{"formula": "amorphous 89.5HfO₂·10.5La₂O₃", "xc": "r2SCAN with HSE06's shift", "remark": "a learned potential made the glass", "theoretical Tauc gap [eV]": 5.551, "refractive index at 633 nm": 2.078}
{"formula": "amorphous 69.3SiO₂·30.7B₂O₃", "xc": "r2SCAN with HSE06's shift", "remark": "a learned potential made the glass", "theoretical Tauc gap [eV]": 8.394, "refractive index at 633 nm": 1.455}
{"formula": "amorphous Ge₃₂As₂₈Se₄₀", "xc": "r2SCAN with HSE06's shift", "remark": "a learned potential made the glass; this method failed a lab check: Tauc gap, between like materials", "theoretical Tauc gap [eV]": 1.112}
{"formula": "amorphous 50.4Ta₂O₅·49.6ZrO₂", "xc": "r2SCAN with HSE06's shift", "remark": "a learned potential made the glass", "theoretical Tauc gap [eV]": 4.813, "refractive index at 633 nm": 2.148}
{"formula": "amorphous As₄₆Sb₁₈Se₃₆", "xc": "r2SCAN with HSE06's shift", "remark": "a learned potential made the glass; this method failed a lab check: Tauc gap, between like materials", "theoretical Tauc gap [eV]": 0.992}
{"formula": "amorphous 48.4Ta₂O₅·41.3HfO₂·10.3Y₂O₃", "xc": "r2SCAN with HSE06's shift", "remark": "a learned potential made the glass", "theoretical Tauc gap [eV]": 4.767, "refractive index at 633 nm": 2.073}
{"formula": "amorphous Ge₃₅Sb₈Se₅₇", "xc": "r2SCAN with HSE06's shift", "remark": "a learned potential made the glass; this method failed a lab check: Tauc gap, between like materials", "theoretical Tauc gap [eV]": 1.339}
{"formula": "amorphous As31Ge10Se59", "xc": "r2SCAN with HSE06's shift", "remark": "a learned potential made the glass; this method failed a lab check: Tauc gap, between like materials", "theoretical Tauc gap [eV]": 1.555}
{"formula": "amorphous Al84Hf16 oxide", "xc": "r2SCAN with HSE06's shift", "remark": "a learned potential made the glass", "theoretical Tauc gap [eV]": 6.019, "refractive index at 633 nm": 1.749}
{"formula": "amorphous Hf51La40Y9 oxide", "xc": "r2SCAN with HSE06's shift", "remark": "a learned potential made the glass", "theoretical Tauc gap [eV]": 5.423, "refractive index at 633 nm": 2.055}
{"formula": "amorphous Si₀.₇Al₀.₃O₀.₅₂₁N₀.₈₈₆", "xc": "r2SCAN with HSE06's shift", "remark": "a learned potential made the glass", "theoretical Tauc gap [eV]": 5.071, "refractive index at 633 nm": 1.899}
{"formula": "amorphous 35.4TiO₂·4.2La₂O₃·60.4TeO₂", "xc": "r2SCAN with HSE06's shift", "remark": "a learned potential made the glass", "theoretical Tauc gap [eV]": 3.616, "refractive index at 633 nm": 2.208}
{"formula": "amorphous 67.7SiO₂·14.8ZnO·11.6CaO·5.8P₂O₅", "xc": "r2SCAN with HSE06's shift", "remark": "a learned potential made the glass", "theoretical Tauc gap [eV]": 5.801, "refractive index at 633 nm": 1.548}
{"formula": "amorphous 46Ta₂O₅·54HfO₂", "xc": "r2SCAN with HSE06's shift", "remark": "a learned potential made the glass", "theoretical Tauc gap [eV]": 4.772, "refractive index at 633 nm": 2.086}
{"formula": "amorphous Sb14In7Ge5Se74", "xc": "r2SCAN with HSE06's shift", "remark": "a learned potential made the glass; this method failed a lab check: Tauc gap, between like materials", "theoretical Tauc gap [eV]": 1.399}
{"formula": "amorphous Ge₂₅Te₁₂Se₆₃", "xc": "r2SCAN with HSE06's shift", "remark": "a learned potential made the glass; this method failed a lab check: Tauc gap, between like materials", "theoretical Tauc gap [eV]": 1.461}